Simulation summary

1. aqueous conversion of [Pb(C2O4)(H2O)2] (distorted seesaw, singlet, ligand bound by 2 carboxyl O) to [Pb(C2O4)(H2O)] (trigonal pyramidal, singlet, ligand bound by 2 carboxyl O), balanced by liquid water; ligand, in any protonation state: oxalate: ωB97M-V/SMD//B3LYP-D4 with no outer waters (remark: not checked against measurements) standard Gibbs energy change at 25 °C -1.2 kJ/mol
2. the aqueous conversion of [Zn(C3H4N2)(H2O)5]²⁺ (octahedral, singlet, ligand bound by 1 ring N, protonated at ring N) to [Zn(C3H4N2)(H2O)4]²⁺ (trigonal bipyramidal, singlet, ligand bound by 1 ring N, protonated at ring N), balanced by liquid water; ligand, in any protonation state: pyrazole: PBE0-D3(BJ)/SMD//B3LYP-D4 with no outer waters (remark: not checked against measurements) standard Gibbs energy change at 25 °C 7.4 kJ/mol